Formula & Space group & Functional & Remark & Mixing energy relative to Po and Se in the Pm-3m structure [meV per atom] \\
\hline
Po3Se & Im-3m, no. 229 & PBEsol & doubtful & 31.72 \\